Computed values

## S at the Σ5 (210)[001] symmetric tilt grain boundary in bcc W, most stable interstitial site, one solute atom per 0.90 nm²
DFT (r2SCAN) results
remark: this method missed its lab check
segregation energy ΔE_seg from a bulk W substitutional site (negative if bound): -2.71 eV